{"compound": "CuZnBa4H12", "space_group": "Cmmm", "method": "OFR2", "remark": "doubtful: it includes the strain energy of another functional's geometry", "mixing energy relative to Ba2CuH6 and Ba2ZnH6 in the I4/mmm structure [meV/atom]": 9.800}